PBEsol run on Si diffusion along the Σ5 (001) twist grain boundary in bcc W (remark: the same calculation in r2SCAN missed its lab check) finished: energy of the substitutional Si above the most stable state of Si there = 0.00 eV, energy of the Si interstitial or interstitialcy above the most stable state of Si there = 0.71 eV
RPBE run on Si diffusion along the Σ19 (331)[1-10] symmetric tilt grain boundary in fcc Al (remark: the same calculation in r2SCAN missed its lab check) finished: energy of the substitutional Si above the most stable state of Si there = 0.00 eV, energy of the pair of substitutional Si and a vacancy on Al sites above the most stable state of Si there = 0.39 eV, energy of the Si interstitial or interstitialcy above the most stable state of Si there = 0.09 eV